First-principles data

With r2SCAN+rVV10, we obtain for Pnnm Zr<sub>2</sub>Se(100)/F-43m ZnS(110) (remark: this method failed a lab check: work of separation) a work of separation of 1.36 J/m².
With r²SCAN, we obtain for Ti6Ga2N in Fm-3m a theoretical band gap of 0.00 eV.
With r2SCAN+rVV10 with HSE06 band edges, we obtain for P-3m1 MgCl<sub>2</sub>(0001) grown on P-42<sub>1</sub>m AgYTe<sub>2</sub>(100) a valence offset (film less substrate) of -3.09 eV and a conduction offset (film less substrate) of 2.47 eV.
With r2SCAN+rVV10 with HSE06 band edges, we obtain for Fm-3m SrO(100) grown on Ia-3 Lu<sub>2</sub>O<sub>3</sub>(100) a valence offset (film less substrate) of 0.894 eV and a conduction offset (film less substrate) of -0.0473 eV.
With r2SCAN+rVV10, we obtain for I4<sub>1</sub>/a CaMoO<sub>4</sub>(001)/C2/c Y<sub>2</sub>MoO<sub>6</sub>(010) a work of separation of 1.76 J/m², a shortest distance across of 2.31 Å and an interface dipole of -0.185 eV.
With r2SCAN+rVV10, we obtain for Pbam Y4C5(010) on F-43m BeSe(111)A, fit 2 (remark: this method failed a lab check: work of separation) a work of separation of 2.13 J/m².
With r2SCAN+rVV10, we obtain for a bilayer of NiC<sub>2</sub>N<sub>2</sub>S<sub>2</sub> (remark: this method failed a lab check: normal stiffness) a normal stiffness of 48.6 GPa/nm.
Calculations on Fm-3m MnS(100) on P21/c La2SiO5(100) with r2SCAN+rVV10 yield a work of separation of 0.984 J/m², a shortest distance across of 2.05 Å and an interface dipole of 1.67 eV.
Calculations on Fm-3m Ac(100)/Fm-3m NaCl(100) with r2SCAN+rVV10 (remark: this method failed a lab check: work of separation) yield a work of separation of 0.580 J/m².
With r²SCAN, we obtain for Sn on GaAs(001) an interface energy of 0.456 J/m².
With r²SCAN, we obtain for rhombohedral Al1 O2 Pd1 in #166 a magnetic moment of 0.00 μB per atom.
With dielectric-dependent PBE0, we obtain for amorphous Al0.7Si0.3O0.37N0.86 on 4H-SiC (remark: a learned potential made the glass) a theoretical insulator gap of 4.81 eV.
Calculations on P4<sub>2</sub>/mnm SnO<sub>2</sub>(101) grown on P6<sub>3</sub>/mmc MoS<sub>2</sub>(0001) with r2SCAN+rVV10 with HSE06 band edges yield a valence offset (film less substrate) of -2.50 eV and a conduction offset (film less substrate) of -1.09 eV.
With r2SCAN+rVV10 with HSE06 band edges, we obtain for P63mc CdBr2(0001) [4H polytype] on C2/m MnPS3(001) a valence offset (film less substrate) of -1.14 eV and a conduction offset (film less substrate) of -0.243 eV.
With r²SCAN, we obtain for hexagonal Al1 Hf6 Ni1 Sb1 in #174 an energy given off on taking up solid Mg of 0.00 eV per Mg atom and a mass that the first step takes up as Mg of 0.0 %.
Calculations on monoclinic C1 N2 Y6 in #12 with r2SCAN+rVV10 yield a mass that the first step takes up as Mg of 8.5 %.
With r2SCAN+rVV10, we obtain for P2<sub>1</sub>3 PtAl(110)/F-43m BAs(110) a shortest distance across of 2.15 Å and an interface dipole of -0.438 eV.
Calculations on P4<sub>2</sub>/mnm MgSb<sub>2</sub>O<sub>6</sub>(100)/P4<sub>2</sub>/mnm ZnSb<sub>2</sub>O<sub>6</sub>(100) with r2SCAN+rVV10 yield a work of separation of 3.27 J/m², a shortest distance across of 1.99 Å and an interface dipole of 0.0914 eV.
With r2SCAN+rVV10, we obtain for Cmce CoGe<sub>2</sub>(110)/F-43m BeTe(110) a shortest distance across of 2.27 Å and an interface dipole of -0.0339 eV.
With r2SCAN+rVV10, we obtain for P-3m1 MgI<sub>2</sub>(0001)/P-4m2 AlInAs<sub>2</sub>(100) [zincblende (110)] a work of separation of 0.178 J/m², a shortest distance across of 3.72 Å and an interface dipole of -0.203 eV.
Calculations on Fm-3m NaCl(100) grown on Fm-3m ThO<sub>2</sub>(111), lattice match 2 with r2SCAN+rVV10 with HSE06 band edges yield a valence offset (film less substrate) of -0.700 eV and a conduction offset (film less substrate) of -0.0459 eV.
With r2SCAN+rVV10, we obtain for C2/m Nb<sub>2</sub>Se(100)/F-43m CuI(110) (remark: this method failed a lab check: work of separation) a work of separation of 0.838 J/m².
Calculations on the ZrC/BeTe(110) metal-semiconductor junction with r2SCAN with HSE06 band edges (remark: this method failed a lab check: a barrier's change between two contacts on one III–V crystal; this method failed a lab check: a barrier's change between two nitrides or other such compounds on Si or Ge) yield an electron barrier of 1.86 eV and a hole barrier of 0.547 eV.
Calculations on Fm-3m YSb(100)/Fd-3m Ge(110), lattice match 2 with r2SCAN+rVV10 yield a shortest distance across of 2.72 Å and an interface dipole of -0.472 eV.